First-principles data

According to WC, Ti₄FeRu₃Al₈ (P4̄3m, #215) (remark: doubtful: it includes the strain energy of another functional's geometry) has an E_mix (ref. TiRuAl₂ and TiFeAl₂, both F4̄3m) of 2.462 meV/atom.